Calculations on a (001)-oriented Hf2CrN3 surface (I4/mmm) (19.7 Å film) with MS-B86bl yield a work function of 1.86 eV.
With r²SCAN, we obtain for Zr5CuSb3 (P63/mcm) a density of states within about 0.4 eV of the Fermi level of 0.550 states/eV per atom.
Calculations on Cs2RuF2Br4 (I4/mmm) with HSE yield a formation energy of -1.66 eV per atom.
With GGA-PBEsol, we obtain for a Ti dopant on a Zr site in Zr2Pd9Zn (P4/mmm) (1 in 4) a density of states within about 0.4 eV of the Fermi level of 0.537 states/eV per atom.